Simulation summary

With DFT (r2SCAN), we obtain for oxygen in an interstitial position in V<sub>2</sub>AlC (P6<sub>3</sub>/mmc, #194) (lowest-energy site, O coordinated by 3 Al and 2 V) a vibrational energy ħω of O in the fixed host (lowest of three modes) of 54 meV, a vibrational energy ħω of O in the fixed host (middle of three modes) of 66 meV and a vibrational energy ħω of O in the fixed host (highest of three modes) of 66 meV. With DFT (r2SCAN), we obtain for the V_Ta–O complex in TaSi<sub>2</sub> (P6<sub>2</sub>22, #180) (O at a site neighboring 3 Si) a vibrational energy ħω of O in the fixed host (lowest of three modes) of 44 meV, a vibrational energy ħω of O in the fixed host (middle of three modes) of 55 meV and a vibrational energy ħω of O in the fixed host (highest of three modes) of 66 meV.